Calculated properties

product complex of the gas-phase protolysis Ru(CH3)Cp(CO)2 + CH3OH → Ru(CH3O)(CH3)(CO)2 + CpH, S = 0 / ωB97X-D3(BJ) / Ru-C distance (bond that the reaction breaks) 2.49 Å / Ru-C Mayer bond order (bond that the reaction breaks) 0.61 / H-O distance (bond that the reaction breaks) 4.68 Å / H-O Mayer bond order (bond that the reaction breaks) 0.00 / Ru-O distance (bond that the reaction forms) 1.93 Å / Ru-O Mayer bond order (bond that the reaction forms) 0.61